Simulation summary

According to PBE0, InVO4-V (-1% biaxial strain in the (100) plane) has a calculated direct band gap of 3.838 eV. At the MACE-MPA-0 (machine-learned potential) level, Nb3TaC3 in R3m shows an average volume per atom of 13 A^3/atom. According to r2SCAN+rVV10, GaBN2 in Aem2 has a calculated energy band gap of 3.0 eV. At the r²SCAN level, LaBi in P4/mmm, #123 (on the lattice of LaSb) shows a mean nearest-neighbor separation of 3.435 Å and a mean distance d_avg of the 10 nearest atoms from the Bi site of 3.442 Å. According to LDA, C2H6S6 in P2_1/c, #14 has a hole conductivity effective mass (directional harmonic mean) of 2.841 mₑ. At the GGA-PBEsol level, Ba2SrTi3O9 in Cm, #8 (+4.5% shear strain between [001] and [100]) shows an effective mass of electrons of 0.80 mₑ. At the GW (G0W0@r2SCAN) level, MnAl2GeO6 in R3 (on the lattice of MnAl2SnO6) shows a calculated energy band gap of 4.1 eV. According to LDA+SOC, Hf5In in Cmmm, #65 has a calculated energy band gap of 0.0 eV. At the mTASK level, InSnO3 in P-31m, #162 (-0.8% biaxial strain in the (0001) plane) shows a calculated direct band gap of 2.483 eV. At the MS-B86bl level, Np2Pd2In in P4/mbm (remark: not the ground state) shows an average volume per atom of 22 A^3/atom. At the LDA level, TiAu6Zn in P4/mmm, #123 shows a magnetic moment per atom of 0.0 μB per atom. According to GGA-PBEsol, MnPt2Ni3 in Pmmm, #47 (at 4 GPa) has an electronic DOS in a window of about ±0.2 eV centered on the Fermi energy of 1.576 states/eV per atom, an electron spin polarization in an energy window around EF of 9.14 % and a largest local magnetic moment (spin contribution) of 2.962 μB.